DFT results

When a free-standing (112) film of 8 cation layers cut from tetragonal (P42/nmc) HfO2 (indexed on a 3.6 × 3.6 × 5.2 Å cell, with 1 NH3 taken up on each face per 36 Å² cell) is calculated with one-shot HSE06 on r²SCAN+rVV10 orbitals and geometries (remark: not checked against measurements; the bare film is only metastable; it may have no barrier to the lower form; only metastable), the energy change from the bare film (per NH3 taken up, negative if favorable) is -1.857 eV.
When an isolated slab with 8 metal-atom layers built from bulk P42/nmc ZrO₂ in the (112) orientation (indexed on a 3.6 × 3.6 × 5.2 Å cell, with 1 HF taken up on each face per 37 Å² cell) is calculated with r²SCAN+rVV10 (remark: not checked against measurements; the bare film is only metastable; it may have no barrier to the lower form; only metastable), the energy change from the bare film (per HF taken up, negative if favorable) is -2.826 eV.
When an isolated slab with 8 metal-atom layers built from bulk ferroelectric Pca21 Hf₀.₅Zr₀.₅O₂ in the (101) orientation (polar axis c, Hf and Zr in alternate planes, with 1 × (NH2⁻ added on the positive face and H⁺ added on the negative face) per 37 Å² cell) is calculated with LDA on r²SCAN+rVV10 geometries (remark: not checked against measurements; the bare film is only metastable), the energy change from the bare film (per pair of charges put on the faces, taking up NH3, negative if favorable) is -2.622 eV.